Calculated properties

According to r2SCAN, AlLaPd4Sc2 (R-3m) has an occupation n_5d per La atom of 2.1, an EF-referenced center of mass of the occupied La 5d partial DOS of -1.89 eV, an occupation n_4f per La atom of 0.1, an EF-referenced center of mass of the occupied La 4f partial DOS of -1.83 eV, an occupation n_3d per Sc atom of 1.7 and an EF-referenced center of mass of the occupied Sc 3d partial DOS of -2.42 eV.